Task: estimate the PBE result for an atomically thin sheet of SnScSbSe$_4$ (remark: doubtful).
Answer: conduction band minimum below the vacuum level 4.1 eV

Q: What does PBEsol give for an atomically thin sheet of ScSbSe$_2$Te (+0.5% biaxial strain in its plane) (remark: doubtful)?
A: The conduction band minimum below the vacuum level is 4.1 eV.

Task: estimate the HSE06@PBE result for an atomically thin sheet of GeSb$_2$Se$_2$Te$_2$ (+1.5% biaxial strain in its plane) (remark: doubtful: the step to a band edge, which was taken from another method's bands, may not hold here).
Answer: conduction band minimum below the vacuum level 5.3 eV

Q: What does r2SCAN give for a sheet of Bi2Se3?
A: The conduction band minimum below the vacuum level is 5.0 eV.

Task: estimate the PBEsol result for a sheet of GeBi2Te4 (+2% uniaxial strain along a shortest lattice vector) (remark: doubtful).
Answer: conduction band minimum below the vacuum level 4.5 eV

Task: estimate the MS2 result for a 2D sheet of Bi1 Ge1 Sb1 Te4.
Answer: conduction band minimum below the vacuum level 4.2 eV

Q: What does LDA give for an atomically thin sheet of GeCrTe$_3$ (+3.2% biaxial strain in its plane)?
A: The conduction band minimum below the vacuum level is 4.9 eV.

Task: estimate the HSEsol result for an atomically thin sheet of PbBrI (remark: doubtful).
Answer: conduction band minimum below the vacuum level 3.7 eV

Q: What does PBE give for a sheet of WSSe (+0.8% biaxial strain in its plane) (remark: doubtful)?
A: The conduction band minimum below the vacuum level is 3.5 eV.

Q: What does PBE give for an atomically thin sheet of BiSbSTe$_2$ (+4.5% biaxial strain in its plane) (remark: doubtful)?
A: The conduction band minimum below the vacuum level is 5.0 eV.

Q: What does LDA give for an atomically thin sheet of Hf$_3$Se$_5$Te?
A: The conduction band minimum below the vacuum level is 5.2 eV.

Q: What does AM05 give for an atomically thin sheet of ordered W$_{0.5}$Mo$_{0.5}$S$_2$ (+2% uniaxial strain along a shortest lattice vector)?
A: The conduction band minimum below the vacuum level is 4.0 eV.